Q: What does HSE06 give for As5B2Ga3 (Imm2)?
A: The calculated bandgap is 1.27 eV.